{"compound": "thermal ALD of RuSi with [RuCl2(CO)3]2 as the first precursor and SiH3CH3 as the co-reactant on the Ru/Si-terminated (110) face of CsCl-structured RuSi", "system": "doses: 10 Pa for 2 s then 100 Pa for 10 s, with 5 s purges", "method": "a mean-field microkinetic model on RPBE//rev-vdW-DF2 (worse than guessing on published processes)", "remark": "this model missed its lab check; growth from the precursor alone may be false; the model has no sink for the precursor's carbon, so any that stays limits growth; saturation is unsure, as dense layers rebuild the surface; unlimited, CVD-like growth from an endless supply of gas, off the film's composition, with solid C favoured; the amount may depend on the film's assumed reach", "net Ru loading per cycle at T = 400 °C [atoms/nm²]": 29, "net Si loading per cycle at T = 400 °C [atoms/nm²]": 43}
{"compound": "SiO2(101) (α-cristobalite, 4.9 NH2/nm²)", "system": "reaction N-H* + SiH3(NiPr2) → N-SiH3* + HNiPr2 (first ligand exchange), cell area 1.63 nm²", "method": "r2SCAN+rVV10", "remark": "the surface is metastable, as it has a lower form", "highest occupied orbital energy E_HOMO of the unreacted slab (vacuum level at zero) [eV]": -5.93, "lowest unoccupied orbital energy of the unreacted slab on the vacuum scale [eV]": -0.50, "change in outward dipole moment per cell from the initial surface to the transition state [e Å]": 0.09}